Simulation summary

Hf [P6$_{3}$/mmc], H$_{\mathrm{i}}$, additional low-lying site, H in 6-fold Hf coordination, offset by 2.23 Å from the nearest unrelaxed Hf position by r2SCAN -> closest H-Hf contact 2.26 Å